{"compound": "LiHgZn3InS6", "space_group": "P1, no. 1", "method": "r2SCAN", "ρ [g/cm3]": 4.58, "formation energy with respect to competing phases [meV/atom]": 16, "cohesive energy [eV/atom]": 3.09}
{"compound": "nickel aluminum oxide (NiAlO2)", "space_group": "C2/m, no. 12", "system": "(10-1) slab", "method": "RPBE", "RPBE ΔE_ads(*O) [eV]": 1.51, "RPBE Ead(CO) [eV]": -0.84, "RPBE adsorption energy difference ΔE_O − ΔE_CO [eV]": 2.35}
{"compound": "barium lead hafnium oxide (Ba2PbHfO6)", "space_group": "R-3, no. 148", "method": "r2SCAN", "average volume per atom [Å³/atom]": 15.1}
{"compound": "manganese cobalt silicide (Mn3Co2Si3)", "space_group": "P63/mcm, no. 193", "method": "r2SCAN", "ρ [g/cm3]": 6.41, "cohesive energy [eV/atom]": 4.52, "DOS(EF) [per eV per atom]": 0.357}
{"compound": "Ti2Fe3Si", "space_group": "Immm", "system": "(010) surface, atoms: as cut", "method": "r²SCAN+rVV10", "VBM depth below vacuum (semi-local functional) [eV]": 4.75, "electron affinity Eea calculated with a semilocal XC functional [eV]": 4.37}
{"compound": "CoMn4N4", "space_group": "I4/m", "method": "r2SCAN", "average volume per atom [Å³/atom]": 9.4}
{"compound": "calcium rhenium oxide (Ca5Re6O24)", "space_group": "C2, no. 5", "method": "r2SCAN", "ρ [g/cm3]": 5.95, "cohesive energy [eV/atom]": 5.82, "DOS(EF) [per eV per atom]": 0.205}
{"compound": "Li4Cd2As2S", "space_group": "P-3m1", "method": "r²SCAN+rVV10", "ρ [g/cm3]": 4.22, "formation energy with respect to competing phases [meV/atom]": 50, "cohesive energy [eV/atom]": 2.87}
{"compound": "NaGdGe30Te24Se8", "space_group": "R3m", "method": "r²SCAN+rVV10", "average volume per atom [Å³/atom]": 26.6}
{"compound": "palladium titanium fluoride (PdTiF6)", "space_group": "R-3, no. 148", "method": "HSE06", "computed band gap Eg [eV]": 4.09}
{"compound": "neodymium orthotantalate (NdTaO4)", "space_group": "I222, no. 23", "method": "r2SCAN", "direction-averaged CLTE at 300 K (full QHA with r2SCAN) [10⁻⁶/K]": 10.0, "fraction of the positive contribution to thermal expansion canceled by modes with negative Grüneisen parameters at 300 K (r2SCAN) [%]": 0.00, "lab value": "NdTaO4 (fergusonite, C2/c): linear thermal expansion coefficient = 9.87 10⁻⁶/K (dilatometry)"}
{"compound": "NaHgVO4", "space_group": "Imma", "method": "r²SCAN+U", "net magnetic moment μ [μ_B/atom]": 0.00}